Computed values

Crystal & Symmetry & System & Method & Remark & Result & experimental value \\
\hline
Mn₄YBaP₄ & P4/mmm & substitutional antimony on the phosphorus site (4-fold site), 1 in every 16 substituted & DFT-HSE06 & doubtful: it includes the strain energy of another functional's geometry & ΔE_sub 0.8 eV & - \\
ZnPdRhMg & F4̄3m & (110) face, t_film = 6.4 Å & r2SCAN+SOC & - & density of states within about 0.2 eV of the Fermi energy 0.381 states/eV per atom & - \\
GaFe₅Ti₄ & P4/mmm & (101) face, t_film = 8.6 Å & DFT-r2SCAN & doubtful & net magnetic moment μ 0.6 μB per atom & - \\
WNiLaNaO₆ & P2₁/m & substitutional lead on the sodium site, 1 in every 4 substituted & r2SCAN+rVV10 & - & calculated width of the largest electronic gap close to E_F 2.160 eV; calculated E_LUMO − E_HOMO 0.000 eV & - \\
AuBaO₂ & R3̄m & - & SevenNet-0 (machine-learned potential) & doubtful: it relaxed to a cell whose proportions differ from the given one's by over 8% & Voigt–Reuss–Hill shear modulus 7.28 GPa; isotropic Young's modulus in the Voigt–Reuss–Hill (VRH) scheme 20.56 GPa; C11 43.04 GPa; C12 27.37 GPa; C13 31.32 GPa; C33 111.1 GPa & - \\
TaPt₃TeSe₇ & Pm & ultrathin sheet, 1 layer thick & r2SCAN+D3(BJ) & doubtful & work function φ 4.7 eV & - \\
Cr₂Ti₂C₃N & R3̄m & - & DFT-PBEsol & - & atomic volume 9 Å^3/atom & - \\
Sn5Ge9 & Cm & - & DFT-PBEsol & - & density of states within about 0.4 eV of the Fermi energy 0.084 states/eV per atom & - \\
AlN & P4₂/mnm & (110) face, t_film = 16.8 Å & HSE12s & - & CBM depth below vacuum 2.8 eV & AlN (P63mc): electron affinity = 1.9 eV \\
Cr₂Si₂O₇ & C2/m & - & GAM & not the ground state & calculated width of the largest electronic gap close to E_F 0.817 eV; calculated E_LUMO − E_HOMO 0.817 eV & - \\
Hf₂CSb & R3̄m & (112̄0) face, t_film = 10.1 Å & DFT-r2SCAN & - & γ_surf 1.7 J/m² & - \\
Sn₂Cd₂Rb₃Cs & Pm & neutral missing tin atom (8-fold site), 32-atom host supercell & DFT-r2SCAN & doubtful: the moment doesn't fit the electron count, so bands are partly filled on this k-mesh & net magnetic moment of the simulation cell (spin only) 0.724 μ_B; largest on-site spin moment 0.039 μ_B & - \\